compound, symmetry, case, theory, remark, result
ruthenium monoboride (RuB), "I41md, no. 109", "(110) facet, 5.0 Å slab", optPBE-vdW, -, average DOS within approximately ±0.2 eV of the Fermi level 0.832 states/eV per atom
TiTaVNbO8, Pmm2, -, GGA-PBEsol, -, average DOS within approximately ±0.4 eV of the Fermi level 0.385 states/eV per atom; spin polarization ratio near the Fermi energy 29.79 %; largest local magnetic moment (spin contribution) 1.636 Bohr magnetons
Ge4NbTa, "C2/m, no. 12", -, HSE, doubtful: it includes the strain energy of another functional's geometry, E_f -0.27 eV atom⁻¹
AlBiPt2Zr2, "Fdd2, no. 43", "Ag atom occupying a Pt lattice site, substitution level 1/8", HSE, doubtful: it includes the strain energy of another functional's geometry, substitutional energy 3.81 eV
dicobalt boride (Co2B), "I4/mcm, no. 140", "Pd atom occupying a Co lattice site, substitution level 1/16", r²SCAN, -, average DOS within approximately ±0.4 eV of the Fermi level 0.654 states/eV per atom; spin polarization ratio near the Fermi energy -61.85 %; net magnetic moment of the simulation cell (spin only) 20.7 Bohr magnetons; largest local magnetic moment (spin contribution) 1.552 Bohr magnetons
Ag2BaS4V, "I222, no. 23", "(010) facet, 10.5 Å slab", PBEsol+DMFT, -, long-time d-shell moment in the paramagnet (maximum over sites) 1.994 Bohr magnetons; largest instantaneous d-shell magnetic moment 2.357 Bohr magnetons
AsAuC2Ta4, "P-6m2, no. 187", "Si atom occupying an As lattice site, substitution level 1/4", r2SCAN+SOC, -, substitutional energy 0.40 eV
Ba2CN2BrI, Cm, "neutral N-on-Br antisite, 28-atom cell, from the pure elements", r²SCAN, -, formation enthalpy 6.17 eV
Bi2CaO6, "P-31m, no. 162", "neutral O vacancy, 27-site supercell, all Δμ = 0 relative to the elemental phases", HSE, doubtful: it includes the strain energy of another functional's geometry, formation enthalpy 1.53 eV
FeGe4La2Ni, "Amm2, no. 38", "neutral Ni vacancy, 32-site supercell, all Δμ = 0 relative to the elemental phases", r2SCAN+rVV10, -, formation enthalpy 1.07 eV
CdO7Zn6, "C2, no. 5", "neutral H interstitial, 28-site supercell, all Δμ = 0 relative to the elemental phases", SevenNet-0+D3(BJ) (machine-learned potential), -, formation enthalpy 0.53 eV
PSc2Te2, "R-3m, no. 166", "ultrathin sheet, 2 monolayers", r2SCAN+D3(BJ), -, average DOS within approximately ±0.2 eV of the Fermi level 0.461 states/eV per atom